DFT results

## SrGe7P12 in R-3, rhombohedral
r²SCAN results
mean on site force constant (Sr): 12 N/m
mean on site force constant (Ge): 207 N/m
mean on site force constant (P): 175 N/m